Simulation summary

## near-interfacial V_O defect with one N atom added, a-Al$_2$O$_3$ on a-InGaZnO$_4$, z = 0.4 Å into amorphous Al$_2$O$_3$, with z = 0 at interface 2
TASK results
remark: one site in one model; includes a wider rearrangement of the stack; the same calculation in HSE06 missed its lab check
thermodynamic transition level ε(+2/-1) relative to the valence band maximum of amorphous InGaZnO$_4$: 0.88 eV

## near-interfacial V_O defect with one H atom added, a-SiO$_2$ on a-InGaZnO$_4$, z = 5.6 Å into amorphous SiO$_2$, with z = 0 at interface 1
r2SCAN meta-GGA results
remark: one site in one model; the passivant doesn't stay bonded at the defect; an unsure charge correction; its depth differs with its charge; the same calculation in HSE06 missed its lab check
thermodynamic transition level ε(+3/+1) relative to the valence band maximum of amorphous InGaZnO$_4$: 1.32 eV